First-principles data

zincblende beryllium selenide (F-43m, cubic), uniaxial [111] strain of -2.4% | PBE+D3(BJ) | volume 16.4 Å³ per atom